DFT results

| formula | space group | case | theory | remark | result |
|---|---|---|---|---|---|
| bare amorphous InGaZnO<sub>4</sub> | - | band of the umbrella of CH3 bonded to Al (one mode per cell) at the reacting site after the step AlMe2* → AlMe* + Me* (earlier: AlMe3 monomer dissociates at its bond to Me), A<sub>cell</sub> = 1.2 nm² | rev-vdW-DF2 | not checked against measurements; one small patch, and a learned potential made the glass; the product may have lower forms | infrared intensity (per cell, field normal to the surface) 4.6 km/mol |
| (10-14)-oriented MgCl<sub>2</sub> surface | - | reaction Mg(CH3COO)* + Cl* + CH3COOH(g) → Mg(CH3COO)2* + HCl(g) at a top Mg atom (originally bonded to 5 Cl), A = 1.56 nm² per surface cell | rev-vdW-DF2//r2SCAN+rVV10 | not checked against measurements | reaction energy of the ligand's uptake -0.13 eV |
| rearranged form of fluorinated wurtzite ZnO(10-10), with F | - | recoil ejection of ZnF from the surface, kick along the outward normal to the group ZnF as a whole with ligands that it shared with its neighbours, which has 3 Zn-F, 1 Zn-O and 1 F-Zn bonds to the surface and whose Zn lies 1.34 Å below the highest atom, 1.34 nm² cell at 0 K, one trajectory after a recoil of 6.119 eV, the departing fragment being the kicked atoms with any ligands that hung on them, less any that have broken away | r2SCAN molecular dynamics | may be off, as the trajectory didn't conserve energy well | kinetic energy of the departing fragment along the normal (at 15.28 fs) 4.67 eV; kinetic energy of the departing fragment along the normal (at 32.36 fs) 3.15 eV; kinetic energy of the departing fragment along the normal (at 53.36 fs) 2.30 eV; kinetic energy of the departing fragment along the normal (at 74.36 fs) 1.72 eV; kinetic energy of the departing fragment along the normal (at 104.36 fs) 0.91 eV; kinetic energy of the departing fragment along the normal (at 146.36 fs) 0.38 eV |
| cubic diamond (C) | - | H<sub>i</sub>–Ge<sub>C</sub>, spin-polarized, total moment 1 μB at charge state 0 and 0 μB at charge state -1, not the lowest-energy structure but a metastable one at charge state 0 | hybrid DFT (HSE06) | the pair isn't bound at some charges | mass-weighted displacement ΔQ between the charge states (0/-1) 0.45 amu^½ Å; largest displacement of an atom between the charge states (0/-1) 0.05 Å |
| TaSi<sub>2</sub> | P6<sub>2</sub>22 | vacancy-assisted Hf migration, Ta sublattice, paired with V_Ta, rich limits at the elemental references or the onset of spontaneous vacancy formation, other compounds not considered | DFT (r2SCAN) | this method missed its lab check; an upper bound; diffusion in real samples may be far faster | activation energy of diffusion with equilibrium vacancies (Ta-rich) 9.10 eV; activation energy of diffusion with equilibrium vacancies (Si-rich) 7.72 eV |
| a-In-Zn-O (cation ratio In:Zn = 1:5) | - | Zn atom (bonded to 4 O; 3.89 Å from the defect) at an O vacancy (charge 0; the missing O was bonded to 4 Zn; nearest metals Zn at 1.6 Å, Zn at 1.7 Å, Zn at 1.8 Å, Zn at 2.0 Å and Zn at 3.4 Å) | HSE06 on r2SCAN geometries | such values missed their lab check; a learned potential made the glass | quadrupole coupling C_Q of ⁶⁷Zn 16.3 MHz |
| reaction of Sb(N(CH<sub>3</sub>)<sub>2</sub>)3 with Si<sub>2</sub>H<sub>6</sub> in the gas phase to give SbH(N(CH<sub>3</sub>)<sub>2</sub>)2 and CH<sub>3</sub>N(CH<sub>3</sub>)SiH<sub>2</sub>SiH<sub>3</sub> | - | - | transition-state theory with Eckart tunneling on ωB97M-V//ωB97X-D3(BJ) | not checked against measurements | log10 of the rate constant in cm³ molecule⁻¹ s⁻¹ (100 °C, high-pressure limit) -23.6; log10 of the rate constant in cm³ molecule⁻¹ s⁻¹ (200 °C, high-pressure limit) -21.9; log10 of the rate constant in cm³ molecule⁻¹ s⁻¹ (300 °C, high-pressure limit) -20.7; log10 of the rate constant in cm³ molecule⁻¹ s⁻¹ (400 °C, high-pressure limit) -19.9 |
| bare Ru(0001) | - | band of the symmetric C-H stretch of CH3 bonded to Si (one mode per cell) at the reacting site after the step SiMe3* → SiMe2* + Me* (earlier: SiMe3(NMe2) dissociates at its bond to NMe2), 1.0 nm² cell | r2SCAN+rVV10 | such values missed their lab check in r2SCAN+rVV10; the product may have lower forms | harmonic wavenumber 3003 cm-1; anharmonic wavenumber (Morse estimate) 2874 cm-1; harmonic wavenumber with D in place of H 2156 cm-1 |
| β-phase Si<sub>3</sub>N<sub>4</sub> (0001) surface functionalized with OH at 6.0 groups/nm² and NH at 6.0 groups/nm² | - | etch step (*N)2Si(OH)2 + H2O(g) → (*N)Si(OH)3 + *NH (H2O breaking the Si-N back bond; once the site has reacted with 1 H2O; the site also has a dative bond to *NH2), 1.50 nm² slab model | HSE06-D3(BJ)//r2SCAN+rVV10 | not checked against measurements; other bonds change too; the surface is metastable, as it has a lower form | reaction energy (from the separated reactants to the product, at the best site found) -1.76 eV |
| Si(100)-(2×1), with one Cl on each dimer atom | - | Cl atom (in Cl2Si; bonded to Si; one of 2 alike) of reacted SiCl2 (turned into Cl3Si (with Cl from the slab, on Si)), coverage 0.85 per nm² | r2SCAN ΔSCF on r2SCAN+rVV10 geometries | its lab check passed, but had no case like this; other products may be lower | core-level Cl 2p3/2 binding energy (from the vacuum level of the adsorbate-free surface, calibrated to one measured line) 205.06 eV |
| bare (110)-oriented tantalum surface | - | ordered monolayer of the alkyne C12H5F17 (R-C≡CH → RCC* + ½ H2, R = 1H,1H,2H,2H-perfluorodecyl), 3.72 molecules/nm², 2 per cell | rev-vdW-DF2 | - | number of gauche bonds in the tails 1 per cell; mean number of bonds to the surface 6 per molecule; mean bond length from the molecule's C to the surface's Ta 2.23 Å |
| wurtzite AlN | P63mc | S on N's site next to Si on Al's site, in its lowest form at each charge | DD-r2SCAN | not checked against measurements | relaxation volume (charge +1, Fermi level at the valence band top) 10.8 Å³; relaxation volume (charge +1, Fermi level at the conduction band bottom) 17.9 Å³; slope of the formation energy with tensile biaxial strain in the (001) plane (charge +1, Fermi level at the valence band top) -81 meV/%; slope of the formation energy with tensile strain under uniaxial stress along [100] (charge +1, Fermi level at the valence band top, minimum over orientations) -36 meV/%; slope of the formation energy with tensile strain under uniaxial stress along [100] (charge +1, Fermi level at the valence band top, maximum over orientations) -14 meV/% |
| amorphous InGaZnO_x (In/Ga/Zn molar ratio 2/1/2) | - | O atom (bonded to 1 In, 1 Ga and 1 Zn; 3.24 Å from the defect) at interstitial H (charge -1; as H on metal; nearest metals Zn at 1.7 Å, Ga at 2.0 Å, Zn at 2.0 Å, Ga at 3.1 Å and Zn at 3.2 Å) | HSE06 on r2SCAN geometries | such values missed their lab check; a learned potential made the glass; usually not the lowest form at this charge | quadrupole coupling C_Q of ¹⁷O 5.40 MHz |
| 3C-SiC | - | Sc<sub>Si</sub>, lowest formation energy configuration for each q | DFT (r2SCAN) | not checked against measurements | isotropic principal value of the elastic dipole (positive if it expands the crystal) (charge -1, Fermi level at the valence band top) 14.1 eV |
| GaN(0001), with OH on three in four of the top Ga atoms and H2O on the rest | - | Si atom (in Cl5Si2; bonded to 2 Cl and Si, and to O of the surface) of the adsorbed product of the step O-H* + Si2Cl6 → O-Si(SiCl3)Cl2* + HCl (SiCl3 = trichlorosilyl), coverage 0.95 per nm² | PBEsol ΔSCF on r2SCAN+rVV10 geometries | not checked against measurements; the slab has an unscreened polarization field; the surface is metastable, as it has a lower form; the product may have lower forms | core-level Si 2p3/2 binding-energy shift (relative to Si bonded to 3 Cl and Si in gaseous Si2Cl6) -2.05 eV |
| corundum (Al<sub>2</sub>O<sub>3</sub>) | - | Co<sub>i</sub>, q = +1, S = 2/2, without phonon–carrier scattering, n<sub>def</sub> = 1×10²⁰ cm⁻³ | r2SCAN + T-matrix and Boltzmann transport | this method missed its lab check on dopants that give free carriers; the defect's scattering is probably a little low; leaves out scattering by the defect's spin or reorientation | mean phonon-defect scattering rate (2 THz) 1.1 ns⁻¹; mean phonon-defect scattering rate (3 THz) 6.7 ns⁻¹; mean phonon-defect scattering rate (4 THz) 32 ns⁻¹; mean phonon-defect scattering rate (6 THz) 200 ns⁻¹; mean phonon-defect scattering rate (8 THz) 140 ns⁻¹; mean phonon-defect scattering rate (12 THz) 150 ns⁻¹ |
| iron atom replacing zirconium in a free-standing 1T-ZrSe<sub>2</sub> monolayer | - | - | rev-vdW-DF2 | - | most stable charge with Fermi level in mid gap -1 e |
| alpha-AlF<sub>3</sub> | R-3c | Au<sub>i</sub> | r2SCAN with HSE06 band edges | a lower state may be missing | highest stable charge 2 e |
| a-Ga-Zn-O (cation ratio Ga:Zn = 5:1) | - | Zn atom (bonded to 4 O; 3.66 Å from the defect) at an O vacancy holding one H (charge -1; as H on metal; the missing O was bonded to 3 Ga and 1 Zn; nearest metals Ga at 1.6 Å, Ga at 1.7 Å, Ga at 2.3 Å, Zn at 2.6 Å and Ga at 3.4 Å) | HSE06 on r2SCAN geometries | such values missed their lab check; a learned potential made the glass; metals trap two of the electrons | quadrupole coupling C_Q of ⁶⁷Zn -17.7 MHz |
| the reaction HCOOH* → HCO* + OH* on Ir(111) precovered with 1.9 (MeCp) per nm² | - | 1.61 nm² cell | rev-vdW-DF2 | this method missed its lab check on clean surfaces' barriers; the clean surface's cell may differ in width | energy of the transition state less that on the clean surface, both relative to the gas 0.05 eV |
| hexagonal La<sub>2</sub>O<sub>3</sub> | - | O<sub>i</sub>–O<sub>i</sub>, charge -1, spin 1/2, about C1 symmetry, nucleus: O with 4 La at 2.34 to 2.41 Å and 2 O at 2.41 to 2.56 Å, 2.41 Å from the atom with the most spin | PBEsol on HSE06 geometries | this charge is never the stable one | isotropic ¹⁷O hyperfine coupling a -18.0 MHz; axial ¹⁷O hyperfine coupling b (A∥ = a + 2b) -25.8 MHz; quadrupole coupling eQVzz/h of ¹⁷O -1.68 MHz; net spin on the atom (in its Voronoi cell) 0.164 electrons |
| MoF<sub>6</sub>* → MoF<sub>5</sub>* + F* on Mo(110) precovered with 10.7 F/nm² | - | lateral cell area: 1.12 nm² | r2SCAN+rVV10//rev-vdW-DF2 | this method puts whole depositions too far uphill; the layer rearranges into a higher form than its reference, and a lower one may exist; an adsorbed state may be short-lived; it may split as it lands; the layer has a lower arrangement that the search missed | reaction energy (each species adsorbed separately) -1.27 eV |
| bulk GaF3 | R-3c | etch reaction GaF3(s) + NH3(g) → GaF2(NH2)(g) + HF(g) | HSE06-D3(BJ)//r2SCAN+rVV10 | only r2SCAN+rVV10 has a lab check's verdict | overall reaction energy per atom removed 2.73 eV |
| solution-phase reaction [MoO<sub>3</sub>(OH)]⁻ + C<sub>6</sub>H<sub>6</sub>O<sub>3</sub> ⇌ [MoO<sub>3</sub>(C<sub>6</sub>H<sub>5</sub>O<sub>3</sub>)(H<sub>2</sub>O)]⁻ in water | - | ligand, in any protonation state: maltolate | PBE0-D3(BJ)/SMD//B3LYP-D4 with no outer waters | not checked against measurements, and ωB97M-V/SMD's mean absolute error on binding constants is 9.3 log units | log10 of the equilibrium constant at 25 °C -2.2 |
| extra Co atom in organosilicate glass (SiCOH) with CH<sub>2</sub> as a quarter of its bridges | - | defect charge 0, energetically preferred site of each cell, arithmetic mean over cells | r2SCAN+rVV10 on r2SCAN geometries | not checked against measurements; the glass is a bond-switching model | solution energy (against bulk Co) 3.05 eV; solution energy (against a free Co atom) -1.84 eV |
| a-In-Sn-Zn-O (In:Sn:Zn = 4:1:1) containing an H_i defect | - | 150-atom model no. 5 | HSE06 + transition-state theory with r2SCAN prefactors | a learned potential made the glass; the activation energy is too high, to judge by measurements on In-Ga-Zn oxides | activation energy of the defect's diffusivity (charge +1, 100 to 400 °C) 1.22 eV; log10 of the diffusivity's Arrhenius prefactor in cm²/s (charge +1, 100 to 400 °C) -1.3 |
| gas-phase protolysis Ti(CH3)2Cp2 + HCl → Ti(CH3)Cp2Cl + CH4 | - | - | transition-state theory with Eckart tunneling on PW6B95-D3(BJ)//ωB97X-D3(BJ) | the same calculation in ωB97M-V missed its lab check on rates | log10 of the rate constant in cm³ molecule⁻¹ s⁻¹ (100 °C, high-pressure limit) -15.0; log10 of the rate constant in cm³ molecule⁻¹ s⁻¹ (200 °C, high-pressure limit) -14.8; log10 of the rate constant in cm³ molecule⁻¹ s⁻¹ (300 °C, high-pressure limit) -14.7; log10 of the rate constant in cm³ molecule⁻¹ s⁻¹ (400 °C, high-pressure limit) -14.5 |
| C on O's site near the interface of amorphous Al2O3 on amorphous InGa3Zn2O8 | - | 1.8 Å into the amorphous InGa3Zn2O8 from interface 1 | hybrid DFT (HSE06) | one site in one model; one charge is only metastable; the glass itself may hold the carrier; includes a wider rearrangement of the stack; an unsure charge correction; its depth differs with its charge; this method missed its lab check | transition level above valence band of amorphous InGa3Zn2O8 (+6/+2) 3.46 eV |
| H<sub>2</sub>SO<sub>5</sub> oxidation of the Si–H bond of the Si model cluster SiH<sub>2</sub>(SiH<sub>3</sub>)–H in water | - | concerted oxidation pathway, 3 extra explicit waters, 1 mol L⁻¹ pre-associated etchant | LC-ωPBE-D3(BJ)/SMD//B3LYP-D4 | this method missed its lab check; B3LYP-D4 and ωB97M-V disagree, so the saddle may be misplaced | Gibbs energy barrier at 25 °C (largest rise from the reactants or any minimum reached first) 161.7 kJ/mol; log10 of the Eyring rate per bond in s⁻¹ (25 °C, 1 mol/L of preassociated etchant) -15.5 |
| the reaction SiH3Cl* → SiH3* + Cl* on Si-terminated MnP-type RhSi(011) (axes b < a < c) precovered with 8.8 Cl per nm² | - | 1.58 nm² cell | harmonic transition-state theory on RPBE//rev-vdW-DF2 | the reactant is unbound in this method, so this means little | log10 of the forward rate constant in s⁻¹ (200 °C) -16.1; log10 of the forward rate constant in s⁻¹ (300 °C) -11.2; log10 of the forward rate constant in s⁻¹ (400 °C) -7.8 |
| Cl abstraction from adsorbed AlCpCl2, giving adsorbed AlCpCl and adsorbed Cl, on Al/Co-terminated CoAl(110) | - | - | harmonic transition-state theory on rev-vdW-DF2 | this method missed its lab check on barriers; an adsorbate's ring lies on the surface, and has nearly left its metal | log10 of the forward rate constant in s⁻¹ (200 °C) 11.8; log10 of the forward rate constant in s⁻¹ (300 °C) 11.9; log10 of the forward rate constant in s⁻¹ (400 °C) 12.0; log10 of the backward rate constant in s⁻¹ (300 °C, per site at unit coverages) 10.4 |
| OH on Al/Cu-terminated η2-CuAl(001) (axis setting b < c < a) | - | - | rev-vdW-DF2 | - | shortest bond from adsorbate O to surface Al 1.96 Å; O-H bond length within the adsorbate 0.98 Å |